Compound; Space group; Case; Theory; Remark; Result
hafnium carbide (HfC); Fm-3m, cubic; (110) surface plane, 16.4 Å slab with stepped termination, surface cell a = 4.64 Å, b = 6.56 Å, outermost C site; r2SCAN; -; "Bader effective charge Q -1.87 e; nearest C–Hf separation 2.189 Å"
PCl2(NiPr2) → PCl2 + NiPr2 (gas phase); -; -; PBE0-D3(BJ)//ωB97X-D3(BJ); not checked against measurements; 0 K bond dissociation energy 2.95 eV
hydroxylated α-Al2O3(0001) (15.3 bridging OH/nm²); -; adsorbed product of the step O-AlH2(NEtMe2)* + H2O → O-AlH(OH)(NEtMe2)* + H2 (earlier: AlH3(NEtMe2) binds at O-H and loses H as H2), θ = 0.73 nm⁻²; r2SCAN on r2SCAN+rVV10 geometries; the product may have lower forms; vacuum-level shift upon adsorption (vs. the adsorbate-free surface) 0.24 eV
hydroxylated monoclinic HfO2(-111), with 2.3 terminal OH and 2.3 bridging OH per nm²; -; "gain peak (mostly the antisymmetric stretch of H bonded to Hf and Si; the higher in wavenumber of 2 such) in the infrared difference spectrum (after less before, reacting groups only, field normal to the surface, 20 cm-1 line width) of the step O-H* + SiH3(NSi2H6) → O-SiH3* + disilazane, 1.3 nm² cell"; r2SCAN+rVV10; "not checked against measurements; the product may have lower forms"; increase in infrared intensity per cell (equivalent single line of the same height) 39 km/mol
Si2Cl6 adsorbed on Si-terminated IrSi(011) (axes b < a < c) with 7.6 Si per nm² adsorbed beforehand; -; in-plane cell area 1.57 nm²; rev-vdW-DF2; this method missed its lab check on clean surfaces; "adsorption energy ΔE_ads (exothermic negative) -0.58 eV; E_ads − E_ads(clean surface), positive if weaker -0.02 eV"
bare AlN(10-10) surface; -; ordered monolayer of the carboxylic acid C13H26O2 (R-COOH → RCOO* + H*, R = dodecyl, H* on a surface anion), molecular coverage 4.32 nm⁻², 2 per periodic cell; r2SCAN+rVV10 on rev-vdW-DF2 geometries; "this kind of calculation missed its lab check; such changes were mostly too negative"; change in work function after coating, taken as the vacuum-level step with band bending neglected -0.49 eV
wurtzite gallium nitride; P6_3mc, hexagonal; Al_Ga-V_Ga, total magnetic moment 3 μB for q = 0 and 2 μB for q = -1; HISS; the spin is unsure; "generalised configuration coordinate offset ΔQ between the 0 and -1 charge states 1.83 amu^½ Å; maximum atomic displacement between charge states 0 and -1 0.12 Å"
(V_O + Cl) complex near the interface of a HfO2/SiO2 stack on a Si(001) substrate; -; depth 0.1 Å into a-SiO2 above interface 1, the upper Si(001) face; r2SCAN; "one site in one model; one charge is only metastable; the passivant doesn't stay bonded at the defect; its rebonding leaves an atom further out short of a bond; its depth differs with its charge; the same calculation in HSE06 missed its lab check"; (0/-1) charge transition level above the Si VBM -1.71 eV
zinc-blende ZnS(110), with one H2S for each top Zn, a third of them split into SH and H; -; "band of the wag of SH2 bonded to Zn (mixed with the rock of SH2 bonded to Zn; the lower in wavenumber of 2 such; one mode per cell) at the reacting site after the step S-H* + SiMe3(NMe2) → S-SiMe3* + HNMe2, 1.2 nm² cell"; PBEsol; "not checked against measurements; the product may have lower forms; rough, from few k-points"; infrared intensity per cell, sum of the two in-plane polarizations 11 km/mol
amorphous In-Ga-Zn oxide (In:Ga:Zn = 1:2:1); -; "Ga atom (bonded to 6 O; 3.78 Å from the defect) at interstitial H (charge -1; as H on metal; nearest metals Zn at 1.6 Å, Zn at 1.8 Å, Zn at 2.9 Å, In at 3.3 Å and Ga at 3.5 Å)"; HSE06 on r2SCAN geometries; "such values missed their lab check; a learned potential made the glass; usually not the lowest form at this charge; includes a lasting rearrangement of the glass"; C_Q(⁷¹Ga) -9.2 MHz
unsupported 10-cation-layer (111) slab cleaved from ferroelectric o-Hf0.5Zr0.5O2 (Pca21); -; adsorbed OH⁻/H⁺ pairs at 1 per 45 Å² (anion on the positive face, cation on the negative), alternately stacked Hf and Zr planes, polar direction parallel to c; one-shot HSE06 on r2SCAN+rVV10 orbitals and geometries; "not checked against measurements; sensitive to the arrangement of H; the k-mesh can miss a band edge"; "electron affinity (EA) based on the bulk conduction band edge, on the face with positive polarisation charge 2.14 eV; EA (bulk band edge, negative polar face) 1.19 eV"
amorphous In-Ga-Zn oxide (In:Ga:Zn = 5:1:3); -; O atom (bonded to 2 Ga and 1 Zn at 1.89 to 2.03 Å), defect-free, quenched sample 5; HSE06 on r2SCAN geometries; "such values missed their lab check; a learned potential made the glass"; ¹⁷O NMR quadrupolar coupling parameter C_Q 3.49 MHz
amorphous In-Zn-O with In:Zn = 1:2; -; O atom (bonded to 3 In and 1 Zn at 1.99 to 2.43 Å), defect-free quenched configuration #7; HSE06 on r2SCAN geometries; "such values missed their lab check; a learned potential made the glass"; ¹⁷O NMR quadrupolar coupling parameter C_Q 3.26 MHz
cyclo[C(CH2)CHCHCHCH] adsorbed on Rh(100); -; -; optB88-vdW//rev-vdW-DF2; the same calculation in rev-vdW-DF2 missed its lab check on binding energies; "harmonic-oscillator adsorption free energy at 10 Pa, 200 °C -2.51 eV; harmonic-oscillator adsorption free energy at 10 Pa, 300 °C -2.22 eV; harmonic-oscillator adsorption free energy at 10 Pa, 400 °C -1.94 eV"
reaction Cu(P(CH3)3)Cp(g) + 25/4 O2(g) → Cu(s) + P(CH3)3(g) + 5 CO2(g) + 5/2 H2O(g); -; -; optB88-vdW//rev-vdW-DF2; this method missed its lab check, putting depositions too far uphill; "ΔE_rxn (electronic) -26.81 eV; Gibbs free energy change at 200 °C for gaseous reactants and products each at 1 bar -27.24 eV; Gibbs free energy change at 300 °C for gaseous reactants and products each at 1 bar -27.37 eV; Gibbs free energy change at 400 °C for gaseous reactants and products each at 1 bar -27.49 eV"
amorphous In-Zn-O with In:Zn = 1:5; -; 12 In atoms, defect-free quenched configuration #4; r2SCAN; "such values missed their lab check, which had only other elements; a learned potential made the glass"; "mean abs(C_Q) of In-115 over all sites 169 MHz; mean absolute ¹¹⁵In C_Q of the 10 InO5 sites 182 MHz"
amorphous 3:2:1 indium-gallium-zinc oxide; -; "In atom (bonded to 6 O; 3.73 Å from the defect) at an O vacancy (charge +2; the missing O was bonded to 1 In and 2 Ga; nearest metals In at 2.2 Å, Ga at 2.4 Å, Ga at 3.2 Å, In at 3.7 Å and Ga at 3.8 Å)"; LAK on r2SCAN geometries; "such values missed their lab check, which had only other elements; a learned potential made the glass"; ¹¹⁵In nuclear quadrupole coupling constant (C_Q) 201 MHz
an NbOI2-type monolayer of NbOClI (Cl above, I below); -; uniform polarization reversal at fixed lattice, s is the path length over all atoms; r2SCAN+rVV10; not checked against measurements; "ferroelectric displacement of the metal cations along the M–O chain axis at s = 0.04 Å 0.10 Å; ferroelectric displacement of the metal cations along the M–O chain axis at s = 0.07 Å 0.08 Å; ferroelectric displacement of the metal cations along the M–O chain axis at s = 0.12 Å 0.05 Å; ferroelectric displacement of the metal cations along the M–O chain axis at s = 0.18 Å 0.01 Å; ferroelectric displacement of the metal cations along the M–O chain axis at s = 0.23 Å 0.00 Å"
niobium disilicide (NbSi2); P6_222, hexagonal; Zr_Si center, chemical-potential range limited by precipitation of the pure elements or by vacancies forming spontaneously, without other compounds as competing phases; RPBE on r2SCAN geometries; not checked against measurements; "Zr impurity formation energy in the Nb-rich limit, referenced to bulk Zr 1.03 eV; Zr impurity formation energy in the Si-rich limit, referenced to bulk Zr 1.81 eV"
Ni2Al3; P-3m1, trigonal; vacancy-mediated Au diffusion, on the Al sublattice, in a pair with one Al vacancy; optB86b-vdW on r2SCAN geometries; "not checked against measurements; the host rearranges differently round the pair and the lone vacancy; in the lowest pair an atom of Ni has filled the Al vacancy and left its own site empty"; solute–vacancy binding enthalpy at 0 K (positive when the pair is bound) 0.31 eV
initially bare rutile SnO2(110), after adsorbing 3.1 HF per nm²; -; 1.29 nm² cell; r2SCAN+rVV10; "from a provisional projection; sensitive to the slab's thickness"; "mean F-Sn ICOHP for added fluorine bonded to 1 Sn -5.26 eV; ICOBI_avg (F–Sn) for added F with 1 F–Sn bonds 0.50"
amorphous SiO2 with 4.1 × 10¹⁴ OH groups/cm²; -; "reaction O-H* + O-B(NMe2)2* → (O)2B(NMe2)* + HNMe2 (later ligand exchange; following O-H* + B(NMe2)3 → O-B(NMe2)2* + HNMe2; the grafted B is bonded to one O of the surface), in-plane supercell area of 1.45 nm²"; r2SCAN+rVV10; "this method missed its lab check on barriers; one patch of a glass that a learned potential made"; "activation energy 0.57 eV; reverse barrier height measured from the adsorbed product state 0.87 eV"
c-silicon; -; As_Si-S_Si, energetically preferred configuration in each charge state; DD-r2SCAN; -; "relaxation volume in charge state +1 with the Fermi level at the valence band maximum 3.6 Å³; relaxation volume at charge +1, Fermi level at the bottom of the conduction band 0.8 Å³; strain derivative of the defect formation energy, dE_f/dε, for biaxial tension in the (001) plane, q = +1, EF at the VBM -28 meV/%; strain derivative of the defect formation energy for uniaxial stress along [110] (tensile strain positive), charge state +1, EF at the VBM, minimum over defect orientations -74 meV/%; maximum strain derivative of the defect formation energy over orientations, uniaxial tension along [110], charge state +1, Fermi level at the VBM 47 meV/%"
surface reaction SiHCl3_ad → SiCl3_ad + H_ad on Si-terminated TaSi2(10-12) in the presence of 7.9 coadsorbed Cl per nm²; -; in-plane cell area 1.53 nm²; harmonic transition-state theory on rev-vdW-DF2; "this method missed its lab check on clean surfaces' barriers; the surface itself rearranges; the layer rearranges into a lower form than its reference; counts from the reactant's rearranged layer; the top may be too high, as its layer is in a higher form than the reactant's; may include a further rebuilding of the surface; may be too fast, as any rise to the separated fragments isn't counted"; "log10 kf(200 °C) in s⁻¹ -3.1; log10 kf(300 °C) in s⁻¹ -0.4; log10 kf(400 °C) in s⁻¹ 1.4"